DFT results

Formula; System; Theory; Remark; Standard-state Gibbs free energy change (25 °C) [kJ/mol]
aqueous conversion of [Y(HO2)2(OH)(H2O)3] (distorted dodecahedral, singlet, ligand bound by 2 O and 2 OH, protonated at coordinated O ×2) to [Y(HO2)2(OH)(H2O)4] (dodecahedral, singlet, ligand bound by 2 O and 1 OH, protonated at O and coordinated O); "balanced by liquid water; ligand, in any protonation state: peroxide"; PBE0-D3(BJ)/SMD//B3LYP-D4 with no outer waters; not checked against measurements; 17.2
the aqueous conversion of [Pb(NO3)(H2O)4]⁺ (roughly square pyramidal, singlet, ligand bound by 1 O) to [Pb(NO3)(H2O)4]⁺ (pentagonal pyramidal, singlet, ligand bound by 2 O); ligand, in any protonation state: nitrate; PBE0-D3(BJ)/SMD//B3LYP-D4 with no outer waters; not checked against measurements; -7.7